First-principles data

## Si: silicon with 3 B and 1 Ga added, and 3 Si removed, structure 667d47
PBEsol results
ΔE vs. initial structure: -0.42 eV